Simulation summary

crystal  functional  remark  result
single Pt adatom on a (1×1) Pt monolayer on W(110)  r2SCAN+rVV10  the added element's arrangement is assumed  distance to the nearest Pt atom (at its lowest site) 2.59 Å; height above the clean surface's outermost atom (at its lowest site) 1.94 Å; Bader charge (at its lowest site) -0.25 e; magnitude of its Hirshfeld spin moment (at its lowest site) 0.00 μB
Mo adatom on Pt(111)  r2SCAN+rVV10  -  distance to the nearest Pt atom (at the easiest hop's saddle) 2.33 Å; height above the clean surface's outermost atom (at the easiest hop's saddle) 1.62 Å; Bader charge (at the easiest hop's saddle) 1.02 e; magnitude of its Hirshfeld spin moment (at the easiest hop's saddle) 1.15 μB
single Pt adatom on a (1×1) Pt monolayer on Ir(111)  r2SCAN+rVV10  the added element's arrangement is assumed  distance to the nearest Pt atom (at the easiest hop's saddle) 2.52 Å; height above the clean surface's outermost atom (at the easiest hop's saddle) 2.04 Å; Bader charge (at the easiest hop's saddle) -0.08 e; magnitude of its Hirshfeld spin moment (at the easiest hop's saddle) 0.00 μB